silicon-I, substitutional In dopant next to a substitutional Sn dopant, charge 0, spin 1/2, about C3v symmetry, nucleus: Sn with 3 Si at 2.52 Å and 1 In at 2.80 Å, part of the defect and with the most spin; HSE06 hybrid DFT (remark: the isotropic part lacks core polarization); principal ¹¹⁹Sn hyperfine coupling constant of smallest magnitude 117 MHz; intermediate-magnitude principal component of the tin-119 hyperfine interaction 117 MHz; largest-magnitude ¹¹⁹Sn A-tensor principal component -732 MHz
rutile SnO2 in P42/mnm, vacancy of Sn, charge -3, spin 1/2, about C1 symmetry, nucleus: Sn with 6 O at 1.96 to 2.11 Å, 3.84 Å from the atom with the most spin; HSE06 hybrid DFT (remark: the isotropic part lacks core polarization); principal ¹¹⁹Sn hyperfine coupling constant of smallest magnitude 11.1 MHz; intermediate-magnitude principal component of the tin-119 hyperfine interaction 12.5 MHz; largest-magnitude ¹¹⁹Sn A-tensor principal component 12.8 MHz
IGZO in P2/m, Sn-on-Ga substitution next to an interstitial F atom, Ga and Zn ordered in rows, charge +1, spin 1/2, about Cs symmetry, nucleus: Sn with 5 O at 2.01 to 2.11 Å and 1 F at 2.07 Å, part of the defect, 4.28 Å from the atom with the most spin; HSE06 hybrid DFT (remark: the isotropic part lacks core polarization); principal ¹¹⁹Sn hyperfine coupling constant of smallest magnitude 20.0 MHz; intermediate-magnitude principal component of the tin-119 hyperfine interaction 22.5 MHz; largest-magnitude ¹¹⁹Sn A-tensor principal component 22.5 MHz